DFT results

Task: estimate the GGA-PBE result for a sheet of HfPtS6Zr (remark: doubtful: the cell and its end members may not have kept one structure).
Answer: mixing energy relative to isostructural HfPt2S6 and HfZr2S6 sheets 42.83 meV/atom